* GeLaMg2Pt (space group I4mm, tetragonal): r2SCAN meta-GGA La 5d partial density of states at the Fermi level per eV per La atom 0.56, La 4f partial density of states at the Fermi level per eV per La atom 0.068, Pt 5d partial density of states at the Fermi level per eV per Pt atom 0.15, Ge 4s partial density of states at the Fermi level per eV per Ge atom 0.024, Ge 4p partial density of states at the Fermi level per eV per Ge atom 0.33
* LaNi4Si (space group Cmmm, orthorhombic): r2SCAN meta-GGA La 5d partial density of states at the Fermi level per eV per La atom 0.51, La 4f partial density of states at the Fermi level per eV per La atom 0.056, Ni 3d partial density of states at the Fermi level per eV per Ni atom 0.56, Si 3p partial density of states at the Fermi level per eV per Si atom 0.40
* Na2Sn3Te6 (space group C2/m): r2SCAN+rVV10 Sn 5s partial density of states at the Fermi level per eV per Sn atom 0.38, Sn 5p partial density of states at the Fermi level per eV per Sn atom 0.038, Te 5s partial density of states at the Fermi level per eV per Te atom 0.006, Te 5p partial density of states at the Fermi level per eV per Te atom 0.47
* In3S6Sn (space group P21/m, monoclinic): r2SCAN+rVV10 In 5s partial density of states at the Fermi level per eV per In atom 0.011, In 5p partial density of states at the Fermi level per eV per In atom 0.012, Sn 5s partial density of states at the Fermi level per eV per Sn atom 0.21, Sn 5p partial density of states at the Fermi level per eV per Sn atom 0.043, S 3p partial density of states at the Fermi level per eV per S atom 0.087
* CuGeNiS4 (space group Imma, orthorhombic): r2SCAN meta-GGA Cu 3d partial density of states at the Fermi level per eV per Cu atom 0.19, Ni 3d partial density of states at the Fermi level per eV per Ni atom 0.39, Ge 4s partial density of states at the Fermi level per eV per Ge atom 0.010, Ge 4p partial density of states at the Fermi level per eV per Ge atom 0.017, S 3p partial density of states at the Fermi level per eV per S atom 0.29
* CCrLa (space group P4/nmm, tetragonal): r2SCAN+rVV10 La 5d partial density of states at the Fermi level per eV per La atom 0.88, La 4f partial density of states at the Fermi level per eV per La atom 0.11, Cr 3d partial density of states at the Fermi level per eV per Cr atom 0.77, C 2p partial density of states at the Fermi level per eV per C atom 0.12
* Co9Hf2La (space group R-3m, rhombohedral): r2SCAN meta-GGA La 5d partial density of states at the Fermi level per eV per La atom 0.45, La 4f partial density of states at the Fermi level per eV per La atom 0.10, Hf 5d partial density of states at the Fermi level per eV per Hf atom 0.59, Co 3d partial density of states at the Fermi level per eV per Co atom 0.93
* CrPd4Pt (space group Pmmm, orthorhombic): r2SCAN meta-GGA Cr 3d partial density of states at the Fermi level per eV per Cr atom 1.46, Pd 4d partial density of states at the Fermi level per eV per Pd atom 1.19, Pt 5d partial density of states at the Fermi level per eV per Pt atom 1.99